- CoGe$_2$Ni in Pmm2: DFT (PBEsol) net moment 0.09 μB/atom
- CdKSb in P4/nmm, +1% isotropic strain within the (001) plane: DFT (PBEsol) (remark: without LO-TO splitting) top optical phonon 142 cm-1
- LaSi2TaO8 in I-4m2: DFT (r2SCAN) theoretical band gap 3.48 eV
- Br$_3$LiNb in P6$_3$/mmc: DFT (PBE) energy of formation -0.87 eV/atom
- Ge5SnN8 in R-3m: DFT (PBEsol) volume 10.5 Å³/atom
- Hg4Sn2S4TeSe in Amm2: DFT (PBEsol) (remark: doubtful: it includes the strain energy of another functional's geometry) energy of formation -0.20 eV/atom
- 2H-carborundum in P6$_3$mc, uniaxial strain ∥ [1$\bar{1}$00]: +2.4%, transverse dimensions constant: DFT (PBEsol) energy relative to the unstrained cell 9.014 meV/atom, uniaxial stress, positive in tension 11.52 GPa
- CrHfN$_3$Ti in Imm2, -1% isotropic strain within the (001) plane: DFT (PBEsol) lattice constant a 3.008 Å, lattice constant b 4.274 Å, lattice constant c 9.078 Å, density 9.117 g/cm³, mean distance to the nearest neighbour 2.077 Å, shortest distance from Hf to its first shell of neighbours 2.137 Å